Sr2HFCl2 (P-4m2) by AM05 (remark: doubtful) -> hole mass (harmonic mean over directions) 2.416 m_e
MnPtNi4 (Cmmm), [100] axis strained uniaxially by -1.5% by r2SCAN -> net moment 1.16 μB per atom
Cu6InAl (P-6m2) by PBEsol (remark: without LO-TO splitting) -> top optical phonon 276 cm⁻¹
Pt2IrZn (Cmmm), with the lattice vectors of Pt2NiZn by PBEsol -> density of states within about 0.2 eV of the Fermi level 0.643 states/eV per atom, mean Fermi velocity 5.602 10⁵ m/s, Drude plasma energy (mean over directions) 7.465 eV, resistivity times mean free path, ρλ (mean over directions) 6.412 10⁻¹⁶ Ω m²
B3GaN4 (P3m1) by r2SCAN -> volume 7.2 Å³ per atom
MoNbAl6 (Cmmm) by r2SCAN -> resistivity at 300 K 58.7 μΩ cm
Ba2SrBr6 (P-62m) by vdW-DF3-opt1 -> shear modulus (Hill average) 16.04 GPa, Young's modulus (Hill average) 41.86 GPa, elastic constant C11 57.68 GPa, elastic constant C12 29.13 GPa, elastic constant C13 25.32 GPa
Pb2ZrHfO6 (R3m) by r2SCAN -> density 8.893 g/cm³, mean distance to the nearest neighbour 2.109 Å, lattice constant a 5.878 Å, lattice constant c 14.61 Å, mean distance from the Hf site to its 6 nearest neighbours 2.094 Å
Mg2TaCu (I4/mmm) by PBEsol -> lowest optical phonon at the zone centre (negative if imaginary) 86.87 cm⁻¹, resistivity from phonons at 300 K (in the basal plane) 30.19 μΩ cm, resistivity from phonons at 300 K (along c) 33.17 μΩ cm, electron-phonon coupling constant λ 0.363, electrons' mean free path at 300 K 4.873 nm
caesium zirconium chloride (P-3m1) by r²SCAN+D3(BJ)+SOC -> energy of formation -2.39 eV per atom [experiment: Cs2ZrCl6 (Fm-3m): formation enthalpy -1992 kJ/mol (298 K)]
In4Al3P6As (R3m) by r2SCAN -> lattice constant a 4.065 Å, lattice constant c 69.84 Å, density 3.992 g/cm³, mean distance to the nearest neighbour 2.453 Å
Sr2HfZr2O8 (C2/m) by rVV10 -> mean electron mass 1.60 electron masses